First-principles data

## Ni3AuCu2 (space group P6/mmm)
PET-OMat-S (machine-learned potential) results
Hill shear modulus: 64.35 GPa
VRH-averaged elastic modulus E: 166.3 GPa
elastic stiffness coefficient c11: 275.4 GPa
elastic stiffness coefficient c12: 104.0 GPa
elastic stiffness coefficient c13: 66.50 GPa
elastic stiffness coefficient c33: 199.9 GPa

## SiO2 (space group P6222), +0.8% uniaxial strain along [0001]
BKS (force field) results
ΔE vs. the undeformed cell: 0.287 meV per atom
uniaxial normal stress (compression negative): 0.842 GPa

## TaV5 (space group P-3m1)
HSE06 results
DOS within ~0.2 eV of E_F: 1.095 states/eV per atom

## Sr2MnNbO6 (space group I4/m)
AM05 results
DOS within ~0.2 eV of E_F: 0.099 states/eV per atom
spin polarisation in the vicinity of the Fermi level: 87.57 %
maximum spin magnetic moment on a single atom: 3.089 μ_B

## ZrCo5 (space group F-43m), -3.6% uniaxial strain along [111]
LDA results
net magnetic moment μ: 0.97 μ_B/atom

## PbGeTe6 (space group P4/mmm)
TM results
DOS within ~0.2 eV of E_F: 0.397 states/eV per atom

## Rb2K2MgP2 (space group R-3m), on the lattice of Rb2K2CdP2
r2SCAN results
Hill shear modulus: 7.40 GPa
VRH-averaged elastic modulus E: 19.32 GPa
elastic stiffness coefficient c11: 29.08 GPa
elastic stiffness coefficient c12: 12.83 GPa
elastic stiffness coefficient c13: 6.81 GPa

## Cd3Al2P4 (space group C2/c)
r2SCAN results
volume: 22.0 Å3/atom